DFT results

With r²SCAN+rVV10, we obtain for a Fe-on-Al substitution (Fe_Al) in YIrAl4Si2 (No. 123) (1 in 16) an energy of substitution of 0.3 eV.
With r²SCAN, we obtain for a Cu-on-Zn substitution (Cu_Zn) in defect chalcopyrite zinc gallium selenide (1 in 5) an energy of substitution of 1.8 eV.
Calculations on a Pb-on-Al substitution (Pb_Al) in HfTi2Al4 (No. 139) (1 in 16) with MS-PBEl (remark: doubtful: it includes the strain energy of another functional's geometry) yield an energy of substitution of 0.9 eV.
Calculations on a Ru-on-Nb substitution (Ru_Nb) in BaNb2O6 (barium metaniobate) (No. 55) (1 in 8) with PET-OMat-S (machine-learned potential) yield an energy of substitution of 6.5 eV.
Calculations on a Bi-on-Te substitution (Bi_Te) in K3TeH (No. 221) (1 in 8) with PET-OMat-S (machine-learned potential) yield an energy of substitution of 2.3 eV.
Calculations on a Pd-on-Ti substitution (Pd_Ti) in Cu3Au-type TiPt3 (1 in 8) with GGA-PBEsol yield an energy of substitution of 2.6 eV.
With HSE, we obtain for a vanadium-on-Ge substitution in Tl2GeSe3 (No. 2) (1 in 6) (remark: doubtful: it includes the strain energy of another functional's geometry) an energy of substitution of -1.5 eV.
With GGA-PBEsol, we obtain for an In-on-Sn substitution (In_Sn) in Ba2Sr3Ga5Sn (No. 187) (1 in 4) (remark: doubtful) an energy of substitution of 1.0 eV.
Calculations on Ta substituting for Ti in ScTi2Fe3 (P4/mmm) (1 in 8) with GGA-PBEsol yield an energy of substitution of 0.0 eV.
With PET-OMat-S (machine-learned potential), we obtain for a Ni-on-Ir substitution (Ni_Ir) in IrPtSn4 (No. 123) (1 in 4) an energy of substitution of 0.5 eV.
Calculations on an Au-on-Ni substitution (Au_Ni) in NiAl2O4 (nickel aluminate) (No. 141) (1 in 4) with r²SCAN (remark: doubtful: it includes the strain energy of another functional's geometry) yield an energy of substitution of 3.3 eV.
With HSE, we obtain for a Pt-on-Si substitution (Pt_Si) in A15 trichromium silicide (1 in 8) (remark: doubtful: it includes the strain energy of another functional's geometry) an energy of substitution of 2.0 eV.
Calculations on a Ge-on-O substitution (Ge_O) in rhombohedral barium titanate (1 in 21) with r²SCAN yield an energy of substitution of 9.7 eV.
Calculations on O substituting for N in Ca2BeN2 (I4/mmm) (1 in 10) with GGA-PBEsol yield an energy of substitution of -2.6 eV.
Calculations on V substituting for Ge in Ag2ZnGeTe4 (I-4) (1 in 4) with r²SCAN yield an energy of substitution of -0.2 eV.
With r²SCAN, we obtain for a Pd-on-Ca substitution (Pd_Ca) (10-fold site) in Ca3SiO (No. 74) (1 in 18) an energy of substitution of 1.9 eV.
Calculations on a Cd-on-Ag substitution (Cd_Ag) in NbPd9Ag2 (No. 123) (1 in 4) with HSE yield an energy of substitution of -1.2 eV.
With optB88-vdW, we obtain for a Zr-on-Ta substitution (Zr_Ta) in ScSiGeTaO8 (No. 119) (1 in 4) (remark: doubtful: it includes the strain energy of another functional's geometry) an energy of substitution of 0.2 eV.
With HSE, we obtain for an O-on-N substitution (O_N) in ordered Sc1.5Al0.5N (No. 194) (1 in 16) an energy of substitution of -2.2 eV.
With PET-OMat-S+D3(BJ) (machine-learned potential), we obtain for a N-on-As substitution (N_As) in chalcopyrite cadmium germanium arsenide (1 in 16) an energy of substitution of 0.7 eV.
Calculations on a Pd-on-Pt substitution (Pd_Pt) in Ir3Pt (No. 12) (1 in 9) with r²SCAN yield an energy of substitution of 0.0 eV.
With HSE, we obtain for a Co-on-Mo substitution (Co_Mo) in gamma-molybdenum monocarbide (1 in 18) an energy of substitution of 3.6 eV.
Calculations on Cd substituting for Nb (site 2 of 2) in monoclinic NbTe2 (C2/m) (1 in 9) with GGA-PBEsol yield an energy of substitution of 2.0 eV.
Calculations on Cd substituting for Zn in Y3Zn (P4/mmm) (1 in 8) with GGA-PBEsol yield an energy of substitution of 0.1 eV.